First-principles data

With ωB97X-D3(BJ), we obtain for gaseous InF3(CO)⁻ (doublet, in loosely held pieces, anion of: carbonyltrifluoroindium) a Hirshfeld charge on the In atom of 0.37 e, a Hirshfeld charge on each F atom of -0.45 e, a Hirshfeld spin population on the In atom of 0.77 and a Hirshfeld spin population on each F atom of 0.08.